Simulation summary

Sr3In2O5Se (P4/mmm) by HSE12s => frequency of the lowest Γ-point optical mode (negative values denote imaginary frequencies) -83.89 1/cm
tetragonal GeS2 (I-42d, no. 122), (110) biaxial strain, ε = +2.4% by HISS => frequency of the lowest Γ-point optical mode (negative values denote imaginary frequencies) 96.05 1/cm
trigonal IrKS2 (P-3m1, no. 164) by PBEsol => frequency of the lowest Γ-point optical mode (negative values denote imaginary frequencies) 98.76 1/cm, orientation-averaged phonon thermal conductivity at 300 K 18.54 W m⁻¹ K⁻¹, κ_L perpendicular to c at 300 K 25.98 W m⁻¹ K⁻¹, κ_L along the c axis at 300 K 3.676 W m⁻¹ K⁻¹, orientation-averaged phonon thermal conductivity at 300 K for isotopically pure material 19.09 W m⁻¹ K⁻¹, average high-frequency dielectric constant 8.851
tetragonal Cu2ScLaO2Te2 (P4mm, no. 99) by MACE-MPA-0 (machine-learned potential) => frequency of the lowest Γ-point optical mode (negative values denote imaginary frequencies) 30.75 1/cm
orthorhombic AlB3P2Sb2 (Cmm2, no. 35), 6 GPa by HSE06 => frequency of the lowest Γ-point optical mode (negative values denote imaginary frequencies) 106.1 1/cm
tetragonal Sc4CNO2 (I4/mmm, no. 139) by PBEsol => frequency of the lowest Γ-point optical mode (negative values denote imaginary frequencies) 259.8 1/cm, e-ph resistivity at 300 K (I ∥ ab) 15.12 μΩ-cm, c-axis electron-phonon resistivity at 300 K 14.08 μΩ-cm, electron-phonon mass enhancement parameter λ 0.264, average distance an electron travels between collisions at 300 K 12.96 nm
orthorhombic Au2Nb (Cmcm, no. 63) by PBEsol => frequency of the lowest Γ-point optical mode (negative values denote imaginary frequencies) 68.61 1/cm, electron-phonon mass enhancement parameter λ 0.488, average distance an electron travels between collisions at 300 K 3.847 nm
rhombohedral ordered Na0.5Li0.5SnCl3 (R3, no. 146) by r2SCAN => frequency of the lowest Γ-point optical mode (negative values denote imaginary frequencies) 46.49 1/cm, average high-frequency dielectric constant 3.165, zero-frequency electronic refractive index (directional average) 1.779, extraordinary minus ordinary refractive index -0.019
tetragonal Zn2PdAg (P4/mmm, no. 123) by PBEsol => frequency of the lowest Γ-point optical mode (negative values denote imaginary frequencies) 66.85 1/cm
orthorhombic NiRuTiW (Pmmm, no. 47) by HSE06 => frequency of the lowest Γ-point optical mode (negative values denote imaginary frequencies) 113.4 1/cm
CaTi2S5 (C2) by MACE-MPA-0 (machine-learned potential) => frequency of the lowest Γ-point optical mode (negative values denote imaginary frequencies) -64.25 1/cm
tetragonal La2Mg3Ba (P4/mmm, no. 123), -4.5% [110] uniaxial strain, lateral dimensions fixed by PET-OMAD-S (machine-learned potential) => frequency of the lowest Γ-point optical mode (negative values denote imaginary frequencies) 53.35 1/cm
stannite SnCdCu2Se4 by vdW-DF-cx => frequency of the lowest Γ-point optical mode (negative values denote imaginary frequencies) 39.77 1/cm
tetragonal AlCuTe2 (I-42d, no. 122), (100) biaxial strain, ε = +3% by PBEsol => frequency of the lowest Γ-point optical mode (negative values denote imaginary frequencies) 59.56 1/cm
monoclinic Zn3Hg3Se4Te2 (Cm, no. 8), 1.5 GPa by Stillinger-Weber (force field) => frequency of the lowest Γ-point optical mode (negative values denote imaginary frequencies) 49.07 1/cm
rhombohedral AlBiF6 (R-3, no. 148), 16 GPa by PBEsol+D3 => frequency of the lowest Γ-point optical mode (negative values denote imaginary frequencies) 65.09 1/cm
rhombohedral InGeSb2 (R-3m, no. 166) by PBEsol => frequency of the lowest Γ-point optical mode (negative values denote imaginary frequencies) 91.09 1/cm
monoclinic VP2 (C2/m, no. 12), uniaxially strained by -0.8% along [001] by PET-MAD-S 1.6 (machine-learned potential) => frequency of the lowest Γ-point optical mode (negative values denote imaginary frequencies) 212.0 1/cm
trigonal ordered Mg1.5Hg0.5PbS3 (P3m1, no. 156), lattice fixed to that of Mg3Cd2HgS6 by PET-OMat-S (machine-learned potential) => frequency of the lowest Γ-point optical mode (negative values denote imaginary frequencies) -30.46 1/cm
PdAl2 (Fm-3m), +4.5% shear strain between [110] and [001] by PBEsol => frequency of the lowest Γ-point optical mode (negative values denote imaginary frequencies) 235.2 1/cm
rhombohedral IrLa2Te (R-3m, no. 166) by PBEsol => frequency of the lowest Γ-point optical mode (negative values denote imaginary frequencies) 76.79 1/cm
monoclinic PbSrBa2Se4 (P2/m, no. 10), (001) biaxial strain, ε = +0.75% by PBEsol => frequency of the lowest Γ-point optical mode (negative values denote imaginary frequencies) 39.79 1/cm, average high-frequency dielectric constant 6.882, zero-frequency electronic refractive index (directional average) 2.623
orthorhombic Ga2ScY (Amm2, no. 38) by r2SCAN => frequency of the lowest Γ-point optical mode (negative values denote imaginary frequencies) 106.0 1/cm
CuMnAs (P4/nmm), -3% biaxial strain in the (001) plane, other dimensions held by PBEsol (remark: not the ground state) => frequency of the lowest Γ-point optical mode (negative values denote imaginary frequencies) 95.14 1/cm
tetragonal SbTe3 (P4/mmm, no. 123) by r2SCAN => frequency of the lowest Γ-point optical mode (negative values denote imaginary frequencies) 32.60 1/cm
rhombohedral Ta2BaAs2O11 (R-3m, no. 166), (11-20) biaxial strain, ε = -2.4% by r2SCAN => frequency of the lowest Γ-point optical mode (negative values denote imaginary frequencies) -102.1 1/cm, average high-frequency dielectric constant 3.649, zero-frequency electronic refractive index (directional average) 1.910
CsAgPo (P4/nmm) by PET-MAD-S 1.6 (machine-learned potential) => frequency of the lowest Γ-point optical mode (negative values denote imaginary frequencies) 19.32 1/cm
orthorhombic Ir5Mo (Cmmm, no. 65), 4 GPa by PET-OMat-S (machine-learned potential) => frequency of the lowest Γ-point optical mode (negative values denote imaginary frequencies) 103.3 1/cm
monoclinic AgNCO (P21/m, no. 11), (001) biaxial strain, ε = -1% by HSE06+D3 => frequency of the lowest Γ-point optical mode (negative values denote imaginary frequencies) 38.72 1/cm
rhombohedral TlAsTe2 (R3m, no. 160) by MACE-MPA-0 (machine-learned potential) => frequency of the lowest Γ-point optical mode (negative values denote imaginary frequencies) 35.73 1/cm
LuCoIrGe2 (I-4m2), -0.75% biaxial strain in the (001) plane by PET-OMat-S (machine-learned potential) => frequency of the lowest Γ-point optical mode (negative values denote imaginary frequencies) 88.82 1/cm
B-type Y2O3, uniaxially strained by +0.75% along [100] by HSE06 => frequency of the lowest Γ-point optical mode (negative values denote imaginary frequencies) 92.51 1/cm